First-principles data

When Nb5ZrN6 [Cmmm] (at 6 GPa) is calculated with optB88-vdW, the density of states within about 0.4 eV of the Fermi level is 0.440 states/eV per atom.

We ran PBEsol on Co2Rh [P-3m1] (+1% biaxial strain in the (0001) plane) and found that its net magnetic moment is 1.15 μB per atom.

We ran PBE on GaIn3Sb4 [Amm2] and found that its formation energy is -0.14 eV per atom.

We ran HSE06@PBE on ZnCd3S4 [P3m1] (-2.4% biaxial strain in the (0001) plane) and found that its calculated smallest direct gap is 2.262 eV.